{"formula": "SnPd2Sr", "sg": "P63/mmc", "xc": "r²SCAN", "net magnetic moment [μB/atom]": 0.00}